{"compound": "CdHg2S2Se", "space_group": "Cmc21, #36", "system": "(010) slab, 3.6 Å thick layer", "method": "PBEsol+D3(BJ)", "EA [eV]": 3.8}
{"compound": "Cu2ZnI4", "space_group": "I-42m", "system": "(101) surface, 10.6 Å film", "method": "r²SCAN", "EA [eV]": 2.9}
{"compound": "SrPdF6", "space_group": "R-3m, #166", "system": "(11-20) slab, 3.6 Å thick layer", "method": "TASK", "EA [eV]": 5.8}
{"compound": "Mg2AuGaSe4", "space_group": "I-42m, #121", "system": "(100) slab, 14.8 Å thick layer", "method": "SG4", "EA [eV]": 4.7}